Computed values

cubic Ca3PCl3 was studied in r2SCAN+rVV10, where its first moment of the normalized calcium partial phonon density of states equals 180 cm-1, its first moment of the normalized phosphorus partial phonon density of states equals 253 cm-1 and its first moment of the normalized chlorine partial phonon density of states equals 141 cm-1.